Calculated properties

1. AuHf3C in Cmcm, no. 63: DFT (r2SCAN) elastic constant C11 306 GPa, elastic constant C12 116 GPa, elastic constant C13 99.4 GPa, elastic constant C22 236 GPa, elastic constant C23 116 GPa, elastic constant C33 325 GPa
2. A15 Mo3Os in Pm-3n: DFT (r2SCAN) elastic constant C11 537 GPa, elastic constant C12 190 GPa, elastic constant C44 104 GPa
3. Y2S3 in P21/m: DFT (r2SCAN) elastic constant C46 2.5 GPa
4. InVCo2 in P4/mmm, no. 123: DFT (r2SCAN) elastic constant C11 257 GPa, elastic constant C12 124 GPa, elastic constant C13 108 GPa, elastic constant C33 241 GPa, elastic constant C44 97.3 GPa, elastic constant C66 115 GPa
5. Y6PSe2S3 in C2/m, no. 12: DFT (r2SCAN) elastic constant C44 73.7 GPa, elastic constant C55 73.0 GPa, elastic constant C66 51.7 GPa, elastic constant C15 -27.8 GPa, elastic constant C25 27.4 GPa, elastic constant C35 -1.0 GPa
6. In2IrLi in Fm-3m, no. 225: DFT (r2SCAN) elastic constant C11 141 GPa, elastic constant C12 106 GPa, elastic constant C44 75.8 GPa
7. IrTbGe2 in Immm, no. 71: DFT (r2SCAN) elastic constant C11 218 GPa, elastic constant C12 63.4 GPa, elastic constant C13 109 GPa, elastic constant C22 276 GPa, elastic constant C23 85.8 GPa, elastic constant C33 205 GPa
8. Ga2GeSe in I-42d, no. 122: DFT (r2SCAN) elastic constant C11 91.2 GPa, elastic constant C12 45.6 GPa, elastic constant C13 41.8 GPa, elastic constant C33 95.5 GPa, elastic constant C44 44.7 GPa, elastic constant C66 47.8 GPa